Calculated properties

When an O atom (bonded to H and C; donating an H bond to F) of intact adsorbed HCOOH on fluorinated monoclinic HfO2(-111), with 18.3 F per nm² (coverage 0.76 per nm²) is calculated with r2SCAN on r2SCAN+rVV10 geometries (remark: the surface is metastable, as it has a lower form; a bond of the surface opens), the Q_Bader of O (ground state) is -1.22 e, the Bader charge of O with the core hole (hole charge included) is -0.71 e and the adsorbate's uptake of Bader electrons in response to core ionisation (overstates the charge transfer) is 0.14.
We ran r2SCAN on r2SCAN+rVV10 geometries on a surface O atom (bonded to 2 Al, and to Si of the adsorbate; accepting an H bond from O; 0.1 Å above the adsorbate-free surface's top heavy atom) beside the adsorbed product of the step O-H* + SiH2(NEt2)2 → O-SiH2(NEt2)* + HNEt2 on hydroxyl-terminated α-Al₂O₃(0001) at a bridging OH coverage of 15.3 nm⁻² (θ = 0.73 nm⁻²) (remark: the product may have lower forms) and found that its Q_Bader of O (ground state) is -1.64 e and its Bader charge of O with the core hole (hole charge included) is -0.95 e.